Simulation summary

## nitrogen substituting for oxygen in amorphous indium gallium zinc oxide (In:Ga:Zn = 4:2:3), mean over sites
r²SCAN results
remark: a learned potential made the glass; not checked against measurements, and a related check on crystals missed
energy change on filling the oxygen vacancy from ½N2 (charge 0 before and -1 after, Fermi level at the conduction band edge, negative if favourable): 0.47 eV

## gas-phase ion-pair formation e⁻ + Ga(allyl)3 → Ga(allyl)2⁺ + allyl⁻ + e⁻
PBE0-D3(BJ)//ωB97X-D3(BJ) results
remark: not checked against measurements
reaction threshold energy from thermochemistry at 0 K: 7.86 eV

## reaction in which H2O2 oxidizes the Si-Si bond of the silicon model cluster SiH2(SiH3)-SiH3 in water, 3 further explicit waters, etchant at 1 mol/L, multistep oxidation
r2SCAN-D4/SMD//B3LYP-D4 results
remark: this method missed its lab check; the change with temperature is unreliable
decadic logarithm of the Eyring–Polanyi rate per bond in s⁻¹ at 80 °C with etchant at 1 mol dm⁻³: -2.8

## gas-phase reaction Ru(chd)(CO)2 + Si(OH)(OSiH3)3 → RuH(OSi(OSiH3)3)(chd)(CO)2, second reactant: a molecular model of a lone silanol; surface modeled: silica; chd: 1,3-cyclohexadiene
transition-state theory with Eckart tunneling on r2SCAN-D4//ωB97X-D3(BJ) results
remark: not checked against measurements; part of the path wasn't followed, so the barrier may be higher
log₁₀ of the rate coefficient in cm³ molecule⁻¹ s⁻¹ at 100 °C in the high-pressure limit: -25.2
log₁₀ of the rate coefficient in cm³ molecule⁻¹ s⁻¹ at 200 °C in the high-pressure limit: -23.7
log₁₀ of the rate coefficient in cm³ molecule⁻¹ s⁻¹ at 300 °C in the high-pressure limit: -22.7
log₁₀ of the rate coefficient in cm³ molecule⁻¹ s⁻¹ at 400 °C in the high-pressure limit: -21.9

## non-crystalline In-Zn oxide of metal composition In:Zn = 1:1, In atom (bonded to 6 O; 3.75 Å from the defect) at interstitial H (charge -1; as H on metal; nearest metals In at 1.8 Å, In at 2.0 Å, In at 2.9 Å, In at 2.9 Å and In at 3.0 Å)
HSE06 on r2SCAN geometries results
remark: such values missed their lab check, which had only other elements; a learned potential made the glass; usually not the lowest form at this charge
¹¹⁵In NMR quadrupolar coupling parameter C_Q: -140 MHz

## the reaction SiCl4* → SiCl3* + Cl* on Si-terminated hexagonal MoSi2(10-11)
optB88-vdW//rev-vdW-DF2 results
remark: the same calculation in rev-vdW-DF2 missed its lab check
activation barrier relative to the adsorbed reactant: 0.85 eV
ETS − E(gas-phase reactant): 0.31 eV

## SiH3-SiH3/H2F3⁻ etch reaction (silicon cluster model, Si-Si bond breaking, aqueous), 3 further explicit waters, etchant at 1 mol/L, associative path
r2SCAN-D4/SMD//B3LYP-D4 results
remark: this method missed its lab check
Gibbs free energy of association of the separated reactants into the reactant complex at 25 °C: 27.4 kJ mol⁻¹
first transition-state Gibbs energy referenced to infinitely separated reactants (silicon–fluorine bond formation and 2 hydrogen transfers, 25 °C): 75.6 kJ mol⁻¹
G(adduct intermediate) − G(separated reactants) at 25 °C: 59.6 kJ mol⁻¹
relative Gibbs energy of TS2 at 25 °C (Si-Si bond cleavage and 2 H transfers, separated reactants = 0): 86.3 kJ mol⁻¹
relative Gibbs energy of the post-reaction complex (25 °C, separated reactants as zero): -59.1 kJ mol⁻¹

## TiN (space group Fm-3m), Pd solute, rich limits set by the pure elements or spontaneous vacancies, ignoring other compounds
PBEsol on r2SCAN geometries results
remark: the same calculation in r2SCAN missed its lab check
equilibrium Ea for N-vacancy-assisted diffusion from the ground-state site, Ti-rich: 3.52 eV
equilibrium Ea for N-vacancy-assisted diffusion from the ground-state site, N-rich: 9.95 eV